Calculations on a beryllium atom occupying a silicon lattice site paired with oxygen in an interstitial position in 4H-silicon carbide (4H polytype, charge -1, spin 1/2, on the quasi-cubic site of Si, about Cs symmetry, nucleus: Be with 1 O at 1.78 Å and 3 C at 1.82 to 1.92 Å, part of the defect, 2.47 Å from the atom with the most spin) with r²SCAN on HSE06 geometries yield an A$_{iso}$(⁹Be) of -1.02 MHz, a ⁹Be anisotropic hyperfine parameter b (A∥ = a + 2b) of -0.62 MHz, a beryllium-9 nuclear quadrupole coupling constant (NQCC) of 1.35 MHz and a N↑ − N↓ in the atom's Voronoi cell of 0.004 electrons.

With ωB97X-D3(BJ), we obtain for the transition state of the gas-phase protolysis NbH3Cp2 + HCOOH → NbH3(HCOO)Cp + CpH (on the singlet potential energy surface) an unsigned imaginary frequency ν$_i$ of 1089 cm⁻¹ and a sum of Hirshfeld atomic charges Σq over the fragment from reactant 1 of 0.10 e.

Calculations on a manganese atom occupying an aluminum lattice site in wurtzite aluminum nitride (space group P6$_3$mc) (total magnetic moment 4 μB for q = 0 and 5 μB for q = -1) with HSE06 hybrid DFT (remark: such values missed their lab check) yield a Franck–Condon relaxation energy in charge state 0 after a vertical transition from charge state -1 of 0.81 eV, a Huang–Rhys factor in charge state 0, starting from the geometry of charge state -1 of 11, an effective phonon energy ħΩ in charge state 0, along the 0/-1 configuration coordinate of 64 meV, a Franck–Condon relaxation energy in charge state -1 after a vertical transition from charge state 0 of 0.87 eV, a Huang–Rhys factor in charge state -1, starting from the geometry of charge state 0 of 13 and an effective phonon energy ħΩ in charge state -1, along the 0/-1 configuration coordinate of 60 meV.

With r²SCAN+rVV10, we obtain for an MFM capacitor at V = 0 (film: Pca21 ZrO$_2$ (111), both electrodes: Ru (0001)) (6 cation planes thick, hcp Ru strained to fit the film, abrupt single-domain model, polarization counted from cubic fluorite, with 1/2 F added for each outermost cation at its top interface, polarized away from the top interface) (remark: the same calculation in HSE06 missed its lab check) an electron barrier Φ$_e$ at the interface with negative bound polarization charge of 1.69 eV, an E$_C$ − E$_F$ at the interface that the polarisation points towards of 1.91 eV, a hole barrier height for polarization directed away from the interface of 2.73 eV and a hole injection barrier at the electrode to which the polarization points of 2.52 eV.

With harmonic transition-state theory on RPBE//rev-vdW-DF2, we obtain for dissociation of adsorbed Ni(CH$_2$CHCH$_2$)$_2$ into Ni(CH$_2$CHCH$_2$)(CH$_2$CCH$_2$)* and H* on Ni-terminated δ-Ni$_2$Si(100) (lattice parameters b < a < c) bearing 13.4 Si atoms per nm² (A = 1.05 nm²) (remark: the barrier may be far too high, as the path may not begin at the reactant's lowest pose; the surface itself rearranges; DFT didn't follow the whole path; may be too fast, as any rise to the separated fragments isn't counted) a reactive sticking coefficient at 300 °C (log10) of -7.1.

With LAK on r²SCAN geometries, we obtain for an In atom (neighbours O at 2.08, 2.14, 2.26, 2.29 and 2.32 Å; H at 1.85 Å; nearest metal In at 3.04 Å; 1.85 Å from the defect) at an O vacancy holding one H (charge -1; as H on metal; the missing O was bonded to 4 In; nearest metals In at 1.9 Å, In at 2.2 Å, In at 2.4 Å, In at 2.4 Å and In at 3.4 Å) in In$_2$O$_3$ in the amorphous phase (remark: such values missed their lab check, which had only other elements; a learned potential made the glass; it may ionize in a larger cell; metals trap two of the electrons, and in HSE06 such forms are almost never as stable as charge +1; includes a lasting rearrangement of the glass) a quadrupole coupling constant C_Q of ¹¹⁵In of -276 MHz and a η (EFG) of 0.57.

With r²SCAN-D4/SMD//B3LYP-D4 with no outer waters, we obtain for the aqueous conversion of [NbO(C2H4NO2)(C2H5NO2)(OH)2] (distorted octahedral, singlet, ligand bound by 1 amine N and 2 carboxyl O, protonated at amine N) to [NbO(C2H4NO2)2(OH)] (octahedral, singlet, ligand bound by 2 amine N and 2 carboxyl O) (balanced by liquid water; ligand, in any protonation state: glycinate) (remark: not checked against measurements) a standard Gibbs free energy change at 25 °C of 14.4 kJ mol⁻¹.

Calculations on an O atom (bonded to 4 In at 2.12 to 2.25 Å) in a-InGaO (In:Ga = 2:1) (quenched structure 3, no defects) with LAK on r²SCAN geometries (remark: such values missed their lab check; a learned potential made the glass; the sign means little, as η is near 1) yield an electric quadrupole coupling constant C_Q of the O-17 nucleus of 2.56 MHz.

With harmonic transition-state theory on RPBE//rev-vdW-DF2, we obtain for the dissociation of SiH$_3$CH$_3$* into SiH$_2$CH$_3$* and H* on the Si-terminated Mo$_3$Si(110) surface precovered with 8.9 Si atoms/nm² (A = 1.35 nm²) (remark: the barrier may be too low, as DFT didn't follow the whole path; the reactant is unbound in this method, so this means little) a log10 of the forward rate coefficient in s⁻¹ at 200 °C of 5.7, a log10 of the forward rate coefficient in s⁻¹ at 300 °C of 6.7 and a log10 of the forward rate coefficient in s⁻¹ at 400 °C of 7.5.

Calculations on an O atom (bonded to 2 In and 2 Zn; 3.64 Å from the defect) (the lower in coupling of 2 such) at an O vacancy with one H 3.2 Å away (charge -1; as H on metal; the missing O was bonded to 1 In, 1 Ga and 1 Zn; the metals nearest to the vacant site are In at 1.7 Å, In at 2.0 Å, In at 2.3 Å, Zn at 2.3 Å and Zn at 3.7 Å) in amorphous indium gallium zinc oxide with an atomic ratio of In:Ga:Zn = 5:1:6 with r2SCAN meta-GGA (remark: such values missed their lab check; a learned potential made the glass; the structure isn't a minimum in HSE06; metals trap two of the electrons, and in HSE06 such forms are almost never as stable as charge +1) yield an electric quadrupole coupling constant C_Q of the O-17 nucleus of -3.32 MHz and a η (EFG) of 0.82.

Calculations on the H-decorated N_O defect in the near-interface region of a-Al$_2$O$_3$ on bixbyite In$_2$O$_3$(001) (in bixbyite In$_2$O$_3$, 7.2 Å from interface 1) with r2SCAN meta-GGA (remark: one site in one model; the defect moves or rebonds away from this site; an unsure charge correction; the passivant doesn't stay bonded at the defect; a nearby site is lower; a lower state of another sort isn't counted; not checked against measurements) yield a binding energy E$_b$ referenced to an isolated H atom, positive for a bound state, with the defect charge unchanged at +4 of 2.76 eV.

Calculations on the gas-phase ligand exchange Cu(P(CH3)3)(acac) + SiH3N(CH3)2 → Cu(N(CH3)2)(P(CH3)3) + SiH3OC(CH3)(CHC(CH3)(O)) (acac: acetylacetonate) with PW6B95-D3(BJ)//ωB97X-D3(BJ) (remark: not checked against measurements; the saddle lies below the separated products) yield a H(TS) − H(separated reactants) at 298 K on the singlet (S = 0) surface of 24.1 kJ mol⁻¹.